Calculated properties

Task: estimate the LAK result for IrRh intermetallic (I41/amd).
Answer: volume 14.5 Å³ per atom

Task: estimate the r2SCAN+SOC result for Ca2Ag intermetallic (I4/mcm).
Answer: formation energy -0.22 eV per atom

Task: estimate the HSE06 hybrid DFT result for Cs4Li4Te3Se (I4mm).
Answer: computed band gap 3.06 eV

Task: estimate the r2SCAN+D3(BJ) result for the niobium hafnium sulfide NbHfS4 (P-6m2) (remark: without LO-TO splitting).
Answer: highest zone-center phonon 391 cm⁻¹

Task: estimate the r2SCAN meta-GGA result for the cobalt arsenide Co5As (Cmmm).
Answer: magnetic moment 1.37 μB per atom

Q: What does DFT (PBEsol) give for Cd2Hg2SeS2Te (Pm) (+2% uniaxial strain along [010])?
A: The energy relative to the unstrained cell is 1.495 meV/atom and the uniaxial stress, positive in tension is 0.854 GPa.

Q: What does DFT (PBEsol) give for the gallium scandium nitride GaSc4N5 (I-4)?
A: The static dielectric constant is 12.6.

Task: estimate the DFT (PBEsol) result for the dysprosium scandium indium oxide Dy2ScInO (P4/mmm).
Answer: mean distance to the nearest neighbour 2.487 Å

Task: estimate the r2SCAN meta-GGA result for Sc2TeSe (P-6m2).
Answer: phonon-limited resistivity at 300 K 51.6 μΩ cm

Task: estimate the r2SCAN meta-GGA result for AgAuAlGaSe4 (I-4).
Answer: density 6.070 g/cm³, mean distance to the nearest neighbour 2.464 Å, lattice constant a 5.960 Å, lattice constant c 11.05 Å, mean distance from Ga to its 4 nearest neighbours 2.425 Å and mean distance from Al to its 4 nearest neighbours 2.403 Å

Experiment gives CuI (F-43m) a formation enthalpy of -67.8 kJ/mol (marshite, 298 K).
Q: What does SOGGA give for γ-CuI?
A: The formation energy is -0.26 eV per atom.

Q: What does r2SCAN meta-GGA give for Sr2BiSb2 (Immm) (on the lattice of Ba2BiSb2)?
A: The lowest optical phonon at the zone centre (negative if imaginary) is 50.23 cm⁻¹.

Q: What does MACE-MPA-0 (machine-learned potential) give for CaCdZn2Te4 (R3m) (remark: without LO-TO splitting)?
A: The highest zone-center phonon is 214 cm⁻¹.

Task: estimate the r2SCAN meta-GGA result for Mg2Cd4TeSSe4 (C2/m) (-1.5% biaxial strain in the (001) plane).
Answer: longest distance from Se to its first shell of neighbours 2.887 Å and strain normal to the (001) plane 1.131 %

Task: estimate the rMS-RPBEl result for the lanthanum titanium arsenide LaTiAs2 (R-3m).
Answer: volume 22.5 Å³ per atom

Q: What does HSE06 hybrid DFT give for CoFBr (P21/m)?
A: The largest spin moment on one atom is 2.722 μB.

Task: estimate the HSE06 hybrid DFT result for B2AsSb (P-4m2).
Answer: computed band gap 1.42 eV

Task: estimate the SOGGA11 result for half-Heusler TiPtGe (F-43m).
Answer: volume 17.9 Å³ per atom

Task: estimate the r2SCAN meta-GGA result for Mo2N (I41/amd).
Answer: lowest optical phonon at the zone centre (negative if imaginary) 64.32 cm⁻¹

Task: estimate the vdW-DF2 result for CoIr7 intermetallic (Fm-3m).
Answer: magnetic moment 0.30 μB per atom

Task: estimate the DFT-LDA result for CaTlSeI (R3m).
Answer: bulk modulus 29 GPa

Q: What does SevenNet-0 (machine-learned potential) give for LiAuP2 (C2/m)?
A: The bulk modulus is 31 GPa.

Q: What does DFT-LDA give for the indium gallium sulfide InGaS2 (R3m) (-2% biaxial strain in the (0001) plane)?
A: The volume is 22.1 Å³ per atom.

Task: estimate the MACE-MPA-0 (machine-learned potential) result for the indium bismuth tantalum oxide InBiTa2O8 (P-1) (+0.8% biaxial strain in the (001) plane).
Answer: volume 13.3 Å³ per atom

Q: What does WC give for CaAgIn (I4/mmm) (remark: doubtful: it includes the strain energy of another functional's geometry)?
A: The formation energy is -0.37 eV per atom.

Task: estimate the DFT (PBEsol) result for the thallium rubidium bismuth sulfide TlRbBi2S4 (C2).
Answer: lowest optical phonon at the zone centre (negative if imaginary) 32.70 cm⁻¹

Q: What does HSE06 hybrid DFT give for Al2Ga2N2PAs (Fmm2)?
A: The density of states within about 0.4 eV of the Fermi level is 0.070 states/eV per atom and the energy of mixing from Ga4N2PAs and Al4N2PAs in the I-42m structure is -5.927 meV/atom.

Q: What does r2SCAN+D3(BJ) give for Bi3AlSe6 (R3m)?
A: The volume is 27.0 Å³ per atom.

Q: What does DFT-LDA give for the cesium thallium indium bromide Cs2TlInBr4 (P2/m)?
A: The formation energy is -1.43 eV per atom.

Q: What does mBEEF give for the potassium lithium palladium chloride KLiPdCl6 (P312) (-1.6% biaxial strain in the (11-20) plane)?
A: The computed band gap is 1.89 eV.

Q: What does r2SCAN meta-GGA give for Hf3Ag intermetallic (P4/mmm)?
A: The volume is 20.8 Å³ per atom.

Task: estimate the r2SCAN+D3(BJ) result for ThSe2Cl2 (C2/m) (-1.5% biaxial strain in the (001) plane).
Answer: longest distance from Cl to its first shell of neighbours 2.813 Å and strain normal to the (001) plane 1.157 %